- Ni2Al3 (P-3m1), Ar trapped at a vacancy of Ni, Ar next to 6 Al and 1 Ni, host Al displaced off the lattice sites: DFT-r2SCAN (remark: not checked against measurements) interstitial Ar–vacancy binding energy without zero-point correction (positive = attractive) 1.47 eV, vacancy trapping energy of interstitial argon with zero-point correction (positive when trapping is favorable) 1.48 eV
- Ni3Si (Pm-3m), Ar trapped at a vacancy of Ni, Ar next to 11 Ni and 1 Si, one Si atom moved from its own site to a site of Ni: RPBE on rescaled r2SCAN geometries (remark: not checked against measurements; the lowest interstitial has a host atom off its site, which may take a high barrier to reach; in the undisturbed crystal it would dissolve less, bind to vacancies more strongly and perhaps move faster; the small cell strains the interstitial, raising its energy) interstitial Ar–vacancy binding energy without zero-point correction (positive = attractive) 4.05 eV, zero-point-corrected vacancy binding energy E_bind of interstitial Ar (ZPE from r2SCAN, positive when binding is favorable) 4.05 eV